Computed values

With r2SCAN+rVV10, we obtain for Ti₂O₂N (P3̄m1) (remark: the magnetic order is undecided) a largest atomic moment of 0.18 μB, a magnetisation of 0.13 T, a size of the spin polarisation at Fermi level of 10 % and a lead of parallel spins over the best other order of -0.3 meV per magnetic atom.
Calculations on Ca₂MgNi₂ (P4/mbm) with r²SCAN yield a net moment of 0.04 μB per atom.
Calculations on Cs₂MgTiS₄ (Fddd) with GGA-PBE yield a density of 2.82 g/cm³, an energy above competing phases of -6 meV/atom and a cohesive energy of 3.98 eV/atom.
Calculations on SmInSn₂ (P4/mmm) with r²SCAN yield a density of 8.01 g/cm³, an energy above competing phases of 17 meV/atom and a states at Fermi level of 0.41 per eV per atom.
Calculations on Gd2Au2Cd (P4/mbm) with r²SCAN yield a largest atomic moment of 7.14 μB, a magnetisation of 1.47 T, a size of the spin polarisation at Fermi level of 4 % and a lead of parallel spins over the best other order of 5 meV per magnetic atom.
Calculations on Cs₂InCl₅ (Cmcm) with r2SCAN+rVV10 yield a net moment of 0.00 μB per atom.
Calculations on LaBe₃As₃ (P6₃/mmc) with r2SCAN+rVV10 yield a net moment of 0.00 μB per atom.
With HSE, we obtain for CsCo₂O₄ (I4̄) a largest atomic moment of 3.03 μB, a magnetisation of 0.09 T and a lead of parallel spins over the best other order of -435 meV per magnetic atom.
Calculations on NiMnTc₂O₆ (R3̄) with r2SCAN+rVV10 yield a calculated least direct gap of 1.01 eV.
Calculations on TbB₂C (Pbam) with GGA-PBE yield a bulk modulus of 179 GPa.
Calculations on LiFeCl₄ (Fdd2) with r2SCAN+U yield a largest altermagnetic splitting of 0.18 eV, a mean altermagnetic splitting of 0.033 eV and a lead of the best altermagnetic order over the best other of 4.1 meV per magnetic atom.
Calculations on LuPaRh₂ (P2₁/c) with r²SCAN yield a density of 12.52 g/cm³, an energy above competing phases of 6 meV/atom and a states at Fermi level of 0.74 per eV per atom.
With r²SCAN, we obtain for Rb₂LuYO₄ (P3̄m1) a density of 6.23 g/cm³, an energy above competing phases of 4 meV/atom and a cohesive energy of 5.61 eV/atom.
With r²SCAN, we obtain for YHfTaO₆ (Pc) a density of 8.40 g/cm³ and a cohesive energy of 7.55 eV/atom.
Calculations on Zr3Ir3Bi2Sb (Imm2) with r2SCAN+D4 yield an energy of formation of -0.89 eV per atom.
Calculations on MnCrF₅ (C2/c) with r²SCAN yield a calculated band gap of 2.09 eV.